TaNbCN [P3m1, no. 156], O substituting for N, 11.1% O by BLYP => density of states within about 0.4 eV of the Fermi level 0.472 states/eV per atom
WVS4 [P-6m2] by PBE+D3(BJ) => density of states within about 0.4 eV of the Fermi level 0.289 states/eV per atom, spin polarisation near the Fermi level -20.41 %, largest spin moment on one atom 0.684 μB
Pt2CuAl6 intermetallic [P-3m1, no. 164], Ge substituting for Al (next to 6 Al and 4 Pt), 16.7% Ge by DFT-LDA => density of states within about 0.4 eV of the Fermi level 0.324 states/eV per atom
ordered Si2.5Ge0.5C2 [I-4m2, no. 119] by r2SCAN meta-GGA => density of states within about 0.4 eV of the Fermi level 0.141 states/eV per atom
BaAlGe (barium aluminum germanide) [P-6m2, no. 187], under +2.25% of biaxial strain in the (0001) plane (on the ordered crystal's own axes) by r2SCAN meta-GGA => density of states within about 0.4 eV of the Fermi level 0.482 states/eV per atom
W3Pd3SiGe2 [P-6, no. 174] by r2SCAN meta-GGA => density of states within about 0.4 eV of the Fermi level 0.557 states/eV per atom
NiIr3Ge2Si2 [Fmm2, no. 42] by r2SCAN meta-GGA => density of states within about 0.4 eV of the Fermi level 0.440 states/eV per atom
ThCu2 intermetallic [P6/mmm, no. 191], Co substituting for Cu, 16.7% Co by r2SCAN meta-GGA => density of states within about 0.4 eV of the Fermi level 0.712 states/eV per atom
TiWSe4 (titanium tungsten selenide) [P-6m2, no. 187] by GFN1-xTB (tight binding) => density of states within about 0.4 eV of the Fermi level 0.519 states/eV per atom
Ga4P3N [P-43m, no. 215], neutral interstitial F atom, 32-atom cell by DFT (PBE) (remark: doubtful) => density of states within about 0.4 eV of the Fermi level 0.162 states/eV per atom
WSiC2 [P3m1, no. 156], Ga substituting for Si (site 2 of 2), 1 in 8 by r2SCAN meta-GGA => density of states within about 0.4 eV of the Fermi level 0.330 states/eV per atom
Nb2W2SSe7 [P3m1, no. 156], neutral W on the Nb site (site 1 of 2), 48-atom cell by GFN1-xTB (tight binding) => density of states within about 0.4 eV of the Fermi level 0.524 states/eV per atom